Computed values

With hybrid DFT (HSE06), we obtain for Ce-substituted Hf$_{0.25}$Zr$_{0.75}$O$_{2}$ (monoclinic, P21/c) with a Ce cation fraction of 6.25% (σ = 0, single SQS configuration, Zr$_{23}$Hf$_{7}$Ce$_{2}$O$_{64}$) (remark: not checked against measurements) a calculated electronic band gap (counting any defect levels) of 4.20 eV.

Calculations on polar orthorhombic Hf$_{0.5}$Zr$_{0.5}$O$_{2}$ with Si substituting for 6.25% of the cations (zero stress, single Hf$_{15}$Zr$_{15}$Si$_{2}$O$_{64}$ SQS, single domain, axis 1 ∥ long axis, axis 3 ∥ P (fluorite reference)) with r²SCAN+rVV10 yield a clamped-ion e33 of 0.52 C m⁻², an internal-strain contribution to the piezoelectric constant e33 of -2.30 C m⁻² and a clamped-ion elastic modulus C33 of 457 GPa.

Calculations on oxygen vacancy near the a-Al$_{2}$O$_{3}$/a-SiO$_{2}$ interface (1.2 Å into the amorphous Al2O3 from interface 1, total charge +2, reaction: H in the O vacancy + H on a nearby anion → the vacancy + H2) with r²SCAN + harmonic transition-state theory (remark: one path at one site in one model; an end point may not be fully relaxed; more than one step, with one saddle converged; the reactants have a lower arrangement; only H's modes are counted, with one too many at the saddle; no tunnelling; not checked against measurements) yield a forward kinetic isotope effect, k$_{H}$/k$_{D}$, at 125 °C of 1.4 and a forward kinetic isotope effect, k$_{H}$/k$_{D}$, at 400 °C of 1.1.

With DFT (PBEsol), we obtain for interstitial C at the 31° (-5 -3 4)/(-3 2 1) asymmetric grain boundary in θ-CuAl$_{2}$ (site at rank 2 of 95 in descending stability according to a machine-learned interatomic potential, solute atoms per area 0.91 nm⁻²) (remark: not checked against measurements) a segregation energy ΔE$_{seg}$ from the energetically preferred site in bulk CuAl$_{2}$ (negative = attractive) of -0.52 eV.

Calculations on the CFBrI⁺ + Cl + 2e⁻ channel in electron ionization of gaseous CFClBrI with ωB97M-V//ωB97X-D3(BJ) yield a reaction threshold energy from thermochemistry at 0 K of 10.98 eV.

With ωB97M-V/SMD//B3LYP-D4, we obtain for the first intermediate in the aqueous cleavage of the B-O bond of B(OH)2-OPO(OH)2 (a cluster model of borophosphosilicate glass) by OH⁻ (3 further explicit waters, etchant at 1 mol/L, associative path; at this point: adduct) a WBI of the B–O bond to the leaving group of 0.76, a net atomic charge of the boron centre from intrinsic atomic orbitals of 0.91 e and an IAO charge on the leaving O of -0.89 e.

Calculations on Ga-substituted polar orthorhombic Hf$_{0.5}$Zr$_{0.5}$O$_{2}$ with Ga on 6.25% of cation sites and 1.56% of the O sites vacant to compensate it (-1% biaxially strained (001) film, disorder represented by a single Hf$_{15}$Zr$_{15}$Ga$_{2}$O$_{63}$ SQS, concerted polarization flip, polar and spacer layers exchanging roles) with HSE06 on r²SCAN+rVV10 geometries (remark: not checked against measurements) yield a ferroelectric switching barrier of 43.1 meV per formula unit.

With DD-r²SCAN, we obtain for an As–vacancy defect pair (As$_{Si}$–V$_{C}$) in 4H-SiC (ground-state configuration in each charge state) (remark: not checked against measurements) a charge-state transition level (0/-1) referenced to the VBM of 2.62 eV, a pressure coefficient of ε(0/-1) − E$_{V}$ of -1 meV/GPa and a pressure derivative of the (0/-1) level depth below the conduction-band minimum of 4 meV/GPa.

With r²SCAN+rVV10, we obtain for the removal of one surface atom as H2O(g) on initially bare monoclinic HfO$_{2}$ (-111) surface at a HCl coverage of 5.3 nm⁻² (1.31 nm² surface cell) (remark: not checked against measurements; a rebuilt layer, which a real surface needn't reach; an upper bound) a ΔE$_{rem}$ (minimum over sites found, any ligands supplied by the surface) of 1.27 eV.

With rev-vdW-DF2, we obtain for the band of the umbrella of CH3 bonded to Si (3 modes per cell) at the reacting site after the step Si-H* + SiMe3Cl → Si-SiMe3* + HCl on 2×1-reconstructed (100) face of silicon with one hydrogen atom chemisorbed on every dimer atom (cell area 1.2 nm²) (remark: the product may have lower forms) an ω$_{harm}$ (intensity-weighted mean) of 1228 cm-1.

With rev-vdW-DF2, we obtain for interstitial H at the coincidence interface of B20 CoSi(001) with two sheets of graphene (one solute in every 0.77 nm², 4:15 surface cells coincident, 15° twist, graphene lattice strained by 0.8% and -3%) (remark: the same calculation in r2SCAN missed its lab check; an idealized interface, with no sites tried inside the graphene; the interface was relaxed in a higher electronic state) a change in work of separation per solute atom (Rice-Wang model, solute left on the graphene surface, negative for embrittlement) of 1.56 eV.

With r²SCAN+rVV10, we obtain for the reaction Si-O + HF → Si-F + H-O of one molecule with one Si-O bond in amorphous porous organosilicate (SiCOH) with a 2:3 molar ratio of methyl groups to silicon (Si$_{27}$C$_{18}$O$_{45}$H$_{54}$ structural model) (attack on Si bonded to 3 O and 1 C, cleaving one typical 1.62 Å bond to O that bridges 2 Si at 139°) (remark: not checked against measurements; the glass is a bond-switching model) a reactant complex energy with respect to the isolated molecule and the empty glass of -0.49 eV.

Calculations on Sc-doped layered hexagonal GaN (12.5% of cation sites, layers held flat) (σ = 0, single SQS configuration, Ga$_{42}$Sc$_{6}$N$_{48}$) with r²SCAN+rVV10 (remark: not checked against measurements) yield an energy relative to the wurtzite phase of 373.2 meV per formula unit.

Calculations on an N atom (in C3H8HfN; bonded to 2 C and Hf) of the adsorbed product of the step O-H* + (O)2Hf(NEtMe)2* → (O)3Hf(NEtMe)* + HNEtMe (earlier: Hf(NEtMe)4 binds at O-H and loses NEtMe as HNEtMe, then the grafted group loses NEtMe as HNEtMe to another O-H) on amorphous SiO$_{2}$ with 4.1 OH groups/nm² (coverage = 0.69/nm2) with r²SCAN ΔSCF on r²SCAN+rVV10 geometries (remark: not checked against measurements; one small patch, and a learned potential made the glass; the surface is metastable, as it has a lower form; the product may have lower forms) yield a N 1s core-level shift relative to N bonded to 2 C and one Hf in gas-phase Hf(NEtMe)4 of 0.92 eV, an initial-state N 1s binding energy shift with respect to N bound to 2 C and Hf in gaseous TEMAH of 1.34 eV and a screening part of the N 1s CLS (ref. N bonded to 2 C and Hf in TEMAH gas) of -0.42 eV.

With detailed balance with unit sticking on optB88-vdW//rev-vdW-DF2, we obtain for RhF4 adsorbed on Si-terminated MnP-type RhSi(011) (axes b < a < c) (remark: the same calculation in rev-vdW-DF2 missed its lab check on binding energies) a common logarithm of the desorption rate coefficient k$_{des}$ in s⁻¹ at 200 °C of -45.7, a common logarithm of the desorption rate coefficient k$_{des}$ in s⁻¹ at 300 °C of -34.7 and a common logarithm of the desorption rate coefficient k$_{des}$ in s⁻¹ at 400 °C of -27.0.

Calculations on a Zn atom (bonded to 5 O; to 6 O without the defect; 2.10 Å from the defect) at an O vacancy holding two H (charge +2; as one H on metal and a hydroxyl; the missing O was bonded to 1 Ga and 3 Zn; nearest metals Ga at 1.7 Å, Zn at 2.1 Å, Zn at 2.2 Å, Zn at 2.7 Å and Ga at 3.0 Å) in amorphous InGaZnO_x (In/Ga/Zn molar ratio 1/3/2) with HSE06 on r²SCAN geometries (remark: such values missed their lab check; a learned potential made the glass; includes a lasting rearrangement of the glass) yield a ⁶⁷Zn quadrupolar coupling constant C_Q of 18.0 MHz.

Calculations on Cr on Ti's site in rock-salt TiN (Fm-3m) with RPBE (remark: not checked against measurements) yield a relaxation volume of -1.4 Å³, a local magnetic moment on the solute atom of 2.1 μ_B, a total magnetization change on defect formation of 1.8 μ_B, a formation energy sensitivity to equibiaxial tensile strain in the (001) plane, ∂E$_{form}$/∂ε of 35 meV/% and a slope of defect formation energy vs. axial tensile strain, uniaxial stress in the [100] direction of 14 meV/%.

Calculations on a vacancy–H defect pair (V$_{Ga}$–H$_{i}$) in β-Ga$_{2}$O$_{3}$ (C2/m) (charge -1, spin 1/2, on the Ga site with 4 O at a mean 1.84 Å, about Cs symmetry, nucleus: Ga with 4 O at 1.83 to 1.87 Å, 3.24 Å from the atom with the most spin, mean of 2 alike) with PBEsol on HSE06 geometries yield a ⁶⁹Ga quadrupole coupling constant of 14.9 MHz and a Voronoi atomic spin population ρ of -0.001 electrons.

With B2GP-PLYP-D3(BJ)//ωB97X-D3(BJ), we obtain for the gas-phase dissociative ionization e⁻ + CF3OCH3 → CF3O⁺ (much stretched) + CH3 + 2 e⁻ (parent molecule: methyl trifluoromethyl ether) (remark: this method's mean absolute error is over its lab check's limit; DFT may falsely share the charge between the ion's pieces) a reaction threshold energy from thermochemistry at 0 K of 16.80 eV.

Calculations on the third transition state in the aqueous cleavage of the Si-Si bond of SiH(OSiH3)2-SiH3 (a cluster model of silicon's native oxide) by HF2⁻ (3 further explicit waters, etchant at 1 mol/L, associative path; at this point: 2 H transfers) with B3LYP-D4/C-PCM yield a Si–Si distance to the leaving group of 4.061 Å and a magnitude of the unstable-mode frequency of 329 cm-1.

With r²SCAN+rVV10, we obtain for the reaction MoCl5 → MoCl4* + Cl* at a full inhibitor layer of bis(dimethylamino)dimethylsilane (bound by SiMe2(NMe2)2 → SiC4H12N* + C2H6N*; 1.3 per nm²) on clean (110) facet of W (1.48 nm² supercell) (remark: an unconfirmed saddle; the inhibitors move aside, over an unknown barrier) a reacting Mo-Cl distance at the transition state of 3.07 Å, a reacting Mo-W distance at the transition state of 2.91 Å and a reacting Cl-W distance at the transition state of 3.29 Å.

With DFT (r2SCAN), we obtain for Sm-doped antipolar orthorhombic Pbca HfO$_{2}$ with 18.8% Sm on the cation sites and 4.69% charge-compensating O vacancies on the O sites (σ = 0, single SQS configuration, Hf$_{26}$Sm$_{6}$O$_{61}$) (remark: not checked against measurements; the polar phase is strongly distorted; a more distorted form of the stress-free antipolar phase is lower) an energy difference from the polar Pca2_1 phase, E − E(Pca2_1) of 5.1 meV per formula unit.

With DFT (PBEsol), we obtain for a rutile cell of 8 TiO$_{2}$ formula units with 1 Ti replaced with Mg and 1 O atom removed (minimum-energy configuration among those examined, no residual stress, sp. gr. Cm, rutile parent-cell axes (a ≤ b)) (remark: the same calculation in PBEsol on the r2SCAN+rVV10 structure missed its lab check) a high-frequency dielectric constant along a of 6.00, a high-frequency dielectric constant along b of 6.00 and an optical dielectric constant along the c axis of 6.83.

With optB88-vdW//r²SCAN+rVV10, we obtain for the reaction Hf(OtBu)4 → C16H35HfO4* + H* (by C-H scission; Hf(OtBu)4 = tetrakis(tert-butoxo)hafnium) at a full inhibitor layer of 3-hexyne (bound by hexyne → C6H9* + ½ H2; 2.7 per nm²) on clean (111) facet of Cu (1.48 nm² supercell) (remark: not checked against measurements; the inhibitors move aside, over an unknown barrier) a transition-state energy relative to the separated reactants of 1.30 eV, a barrier height measured from the adsorbed state of 2.68 eV, a transition-state destabilization by the inhibitor (positive if raised), inhibited minus uninhibited surface at their respective best sites of 1.14 eV and a reaction energy before product desorption, relative to the separated reactants of 0.41 eV.